Computed values

Within r2SCAN+U, orthorhombic Ra2TiReO6 [Cmm2] is found to have a net magnetization of 0.00 μ_B/atom.
Within r²SCAN, cubic CsKNaSb [F-43m] is found to have a net magnetization of 0.00 μ_B/atom.
orthorhombic GaRhI6 [F222] was studied in r2SCAN+D4, where its net magnetization equals 0.00 μ_B/atom.
monoclinic Tb3ScS6 [C2] was studied in r²SCAN (remark: 4f moments left out), where its net magnetization equals 0.00 μ_B/atom.
Within r2SCAN+U, monoclinic Sr4Sn3VO12 [P21/m] (remark: the magnetic order is undecided) is found to have a net magnetization of 0.05 μ_B/atom.
rhombohedral ZrICl [R3m] was studied in r²SCAN, where its net magnetization equals 0.00 μ_B/atom.
Within PBE, Ta2V3Al15 [I4/mmm] is found to have a net magnetization of 0.00 μ_B/atom.
Within r²SCAN, monoclinic K4AuTlSn3 [Cc] is found to have a net magnetization of 0.00 μ_B/atom.
monoclinic RbAgBr3 [P21/c] was studied in r²SCAN, where its net magnetization equals 0.00 μ_B/atom.
Within r²SCAN, CsI3 [Pnma] is found to have a net magnetization of 0.00 μ_B/atom.
orthorhombic NbVO4 [P212121] was studied in r2SCAN+rVV10, where its net magnetization equals 0.33 μ_B/atom.
Within r²SCAN, trigonal Li2CoAlO4 [P-3m1] is found to have a net magnetization of 0.00 μ_B/atom.
monoclinic Na2FeO3 [C2/c] was studied in r²SCAN, where its net magnetization equals 0.00 μ_B/atom.
Ba4Zr5O8N4 [I4/mmm] was studied in r2SCAN+rVV10, where its net magnetization equals 0.00 μ_B/atom.
Within r2SCAN+U, trigonal Rb2MoF6 [P-3m1] (remark: the magnetic order is undecided) is found to have a net magnetization of 0.22 μ_B/atom.
tetragonal Li6AsF3 [P4/nmm] was studied in r²SCAN, where its net magnetization equals 0.00 μ_B/atom.
URe2SiC [Cmcm] was studied in r²SCAN, where its net magnetization equals 0.00 μ_B/atom.
Within r2SCANh, rhombohedral AlSi4C4N [R3m] is found to have a net magnetization of 0.00 μ_B/atom.
Within r2SCAN+rVV10, tetragonal CsGa3As2Se2 [I-4m2] is found to have a net magnetization of 0.00 μ_B/atom.
orthorhombic Sr2CuMnO5 [Pmmm] was studied in r2SCAN+U, where its net magnetization equals 0.00 μ_B/atom.
rhombohedral Mn3(AsO4)2 [R-3m] was studied in r2SCAN+U, where its net magnetization equals 0.00 μ_B/atom.
monoclinic NaSbO2 [C2/c] was studied in HSE06, where its net magnetization equals 0.00 μ_B/atom.
rhombohedral Ag2YBiS4 [R-3m] was studied in r2SCAN+rVV10, where its net magnetization equals 0.00 μ_B/atom.
Within r2SCAN+D4, cubic AsF3 [P213] is found to have a net magnetization of 0.00 μ_B/atom.